* ferroelectric orthorhombic hafnium oxide, silicon–oxygen defect pair (Si_Hf–O_i), lowest-energy configuration for each charge state: HSE06 (remark: the supercell may bias an open shell's anisotropy; not checked against measurements) minimum principal component of the elastic dipole tensor, charge state +1, Fermi level at the valence band maximum (positive for expansion) -0.2 eV, middle eigenvalue of the elastic dipole tensor, charge state +1, E_F at the valence band maximum (positive for lattice expansion) 3.1 eV, most positive principal value of the elastic dipole tensor for charge state +1, Fermi level pinned at the VBM (positive for an expansive defect) 18.5 eV
* 3C-silicon carbide, phosphorus–vacancy defect pair (P_Si–Va_C), lowest-energy configuration for each charge state: HSE06 (remark: not checked against measurements) minimum principal component of the elastic dipole tensor, charge state +1, Fermi level at the valence band maximum (positive for expansion) -12.5 eV, middle eigenvalue of the elastic dipole tensor, charge state +1, E_F at the valence band maximum (positive for lattice expansion) -12.5 eV, most positive principal value of the elastic dipole tensor for charge state +1, Fermi level pinned at the VBM (positive for an expansive defect) 14.5 eV